Task: estimate the ωB97M-V/SMD//B3LYP-D4 result for the reaction of the HF$_2$⁻ anion with ScF$_2$(H$_2$O)–NHSc(OH)$_2$(H$_2$O) (model compound for ScN) that cleaves the Sc–N linkage in water (3 additional explicit waters, etchant concentration 1 mol/L, via initial coordination of the entering group to the metal) (remark: this method missed its lab check; includes the metal's uptake of water; the metal may hold too few waters; forms with a further bridge, which can be much lower, were left out).
Answer: Gibbs energy of the product complex relative to the separated reactants (25 °C) -212.4 kJ/mol

Task: estimate the r2SCAN-D4//ωB97X-D3(BJ) result for the gas-phase oxidative addition IrCp + NH3 → IrH(NH2)Cp (remark: the same calculation in ωB97M-V missed its lab check on transition metals' reaction enthalpies; strong spin-orbit coupling is left out).
Answer: reaction enthalpy at 298 K -307.0 kJ/mol

Task: estimate the PBEsol result for Co_4 cluster on α-cristobalite SiO$_2$(101) with 4.9 single silanols per nm² (best structure from the search, no reaction with the substrate) (remark: the same calculation in r2SCAN+rVV10 missed its lab check; may include a change of the surface itself; rests on an intact structure that is metastable against reacting with the surface).
Answer: energy to detach one atom as an isolated adatom 3.18 eV

Task: estimate the PBEsol ΔSCF on r2SCAN+rVV10 geometries result for a C atom (in C8H20N2OTa; bonded to N and 3 C) of the adsorbed product of the step O-Ta(NtBu)(NEt2)2* + H2O → O-Ta(NtBu)(NEt2)(OH)* + HNEt2 (earlier: Ta(NtBu)(NEt2)3 binds at O-H and loses NEt2 as HNEt2) on hydroxylated monoclinic HfO2(-111), with 2.3 terminal OH and 2.3 bridging OH per nm² (coverage 0.76 per nm²) (remark: not checked against measurements; the product may have lower forms).
Answer: core-level C 1s binding-energy shift (relative to C bonded to N and 3 C in gaseous Ta(NtBu)(NEt2)3) -0.22 eV

Task: estimate the PBEsol (partly with r2SCAN force constants) + T-matrix result for an interstitial Na atom ($\mathrm{Na_{i}}$) in InP (q = +1) (remark: not checked against measurements; the defect's scattering is probably a little low; a charged defect's resonance can depend on the cell's size).
Answer: lowest resonant phonon-scattering frequency (sharp or broad, from the scattering phase shifts) 2.2 THz

Q: What does HISS give for Sr substituting for Al (SrAl) in AlN (spin state with total moment 3 μB for defect charge +2 and 2 μB for defect charge +1, metastable form of the defect at charge +1) (remark: the spin is unsure; such values missed their lab check)?
A: The relaxation energy (charge +2, from the geometry of charge +1) is 0.90 eV, the Huang Rhys factor (charge +2, from the geometry of charge +1) is 19, the effective phonon energy (charge +2, along the +2/+1 configuration coordinate) is 40 meV, the relaxation energy (charge +1, from the geometry of charge +2) is 0.90 eV, the Huang Rhys factor (charge +1, from the geometry of charge +2) is 18 and the effective phonon energy (charge +1, along the +2/+1 configuration coordinate) is 42 meV.

Q: What does r2SCAN with HSE06 band edges give for an interstitial Mo atom ($\mathrm{Mo_{i}}$) in tetragonal TiPbO$_3$ (remark: a lower state may be missing; a further charge may be stable)?
A: The lowest stable charge is 0.00 e.

Q: What does r2SCAN+rVV10 give for one HF molecule in GeSe$_2$ with an amorphous structure (site of lowest insertion energy in one supercell, nearest atom of the unperturbed glass 3.08 Å from its center, tightest contact H–Se 2.29 Å) (remark: not checked against measurements; a learned potential made the glass)?
A: The solution energy (from the free gas, negative if bound) is -0.48 eV and the zero-point correction to the solution energy is 0.05 eV.

Q: What does HSE06-D3(BJ)//r2SCAN+rVV10 give for the reaction O-H* + Ga(NEt2)3 → O-Ga(NEt2)2* + HNEt2 (first ligand exchange) on hydroxylated (010) surface of β-Ga$_2$O$_3$ with terminal and bridging OH densities of 5.8 and 5.8 nm⁻², respectively (slab model with a 1.37 nm² lateral cell) (remark: r2SCAN+rVV10 missed its lab check on barriers)?
A: The activation barrier (from the adsorbed state) is 0.18 eV, the transition-state energy (relative to the separated reactants) is -1.61 eV and the reverse barrier (from the adsorbed products) is 0.03 eV.

Q: What does r2SCAN+rVV10 give for the reaction Hf(NMe2)4 → Hf(NMe2)3* + NMe2* (dissociative adsorption) on bare rutile SnO2(110) (1.29 nm² cell) (remark: other bonds change too; sensitive to the slab's thickness)?
A: The zero-point correction to the reaction energy (from the separated reactants to the product) is -0.01 eV.

Q: What does DD-r2SCAN give for a vacancy–Na defect pair (VO–NaZn) in ZnO (overall spin moment 1 μB when the defect charge is 0, 0 μB when it is -1) (remark: one charge is never the lowest (negative U); such barriers missed their lab check, and real ones can be far lower)?
A: The classical capture barrier from the configuration-coordinate curves (electron capture at charge 0) is 0.02 eV, the Marcus capture barrier (electron capture at charge 0) is 0.02 eV and the Marcus capture barrier (hole capture at charge -1) is 0.42 eV.

Task: estimate the HSE06 result for a Si dangling bond (backed by three Si) with added Br near the interface of SiO2 on Si0.75Ge0.25(001) strained to Si (depth in Si$_{0.75}$Ge$_{0.25}$ = 0.8 Å, relative to interface 2) (remark: one site in one model; the site was built around H, so may be tight; a lower structure may be missing; not checked against measurements).
Answer: binding energy (positive if bound) relative to a free Br atom (charge 0 before and after) 2.39 eV, binding energy (positive if bound) relative to a free Br atom (Fermi level at the VBM of Si0.75Ge0.25) 2.39 eV, binding energy (positive if bound) relative to a free Br atom (Fermi level at mid-gap of Si0.75Ge0.25) 2.39 eV and binding energy (positive if bound) relative to a free Br atom (Fermi level at the CBM of Si0.75Ge0.25) 2.15 eV

Task: estimate the PW6B95-D3(BJ)//ωB97X-D3(BJ) (ωB97X-V for some structures) result for the reaction of Ni(dmap)2 with CH$_3$ in the gas phase to form Ni(CH$_3$N(CH$_2$)CH$_2$CH(CH$_3$)O)(dmap) + CH$_4$ (dmap: 1-dimethylamino-2-propoxide) (remark: the same calculation in ωB97M-V missed its lab check on transition metals' reaction enthalpies; spin-contaminated).
Answer: reaction enthalpy at 298 K -75.0 kJ/mol

Task: estimate the DD-PBE0 on HSE06 geometries result for Re on Si's site in 4H-SiC in P63mc (4H polytype, charge 0, spin 1/2, on the hexagonal site of Si, about Cs symmetry, nucleus: Si with 4 C at 1.88 to 1.90 Å, 3.12 Å from the atom with the most spin, mean of 2 alike) (remark: a mean over unlike nuclei or directions; the isotropic part lacks core polarization).
Answer: isotropic ²⁹Si hyperfine coupling a -10.5 MHz and axial ²⁹Si hyperfine coupling b (A∥ = a + 2b) -1.37 MHz

Q: What does PBEsol ΔSCF on r2SCAN+rVV10 geometries give for a C atom (in C5H2F6O2; bonded to O and 2 C, and to O of the surface) of reacted hexafluoroacetylacetone (enol) (turned into C5H3F6O3 (with OH from the slab, on Ge)) on Ge(100)-(2×1), with one OH and one H on each dimer, and every OH on the same side of the row (coverage 0.78 per nm²) (remark: not checked against measurements; other products may be lower)?
A: The core-level C 1s binding-energy shift (relative to C bonded to O and 2 C in gaseous Hhfac, 1.23, 1.43 and 1.54 Å from its heavy neighbours) is -1.33 eV.

Q: What does HSE06 (partly with r2SCAN force constants) + T-matrix and Boltzmann transport give for an interstitial Fe atom ($\mathrm{Fe_{i}}$) in MgO (1 × 10^20 defects per cm^3, each with charge +3 and 5 unpaired electrons, no phonon scattering by free carriers) (remark: the same calculation in r2SCAN missed its lab check on dopants that give free carriers; the defect's scattering is probably a little low; leaves out scattering by the defect's spin or reorientation)?
A: The mean phonon-defect scattering rate (2 THz) is 510 ns⁻¹, the mean phonon-defect scattering rate (3 THz) is 1100 ns⁻¹, the mean phonon-defect scattering rate (4 THz) is 380 ns⁻¹, the mean phonon-defect scattering rate (6 THz) is 310 ns⁻¹, the mean phonon-defect scattering rate (8 THz) is 280 ns⁻¹ and the mean phonon-defect scattering rate (12 THz) is 350 ns⁻¹.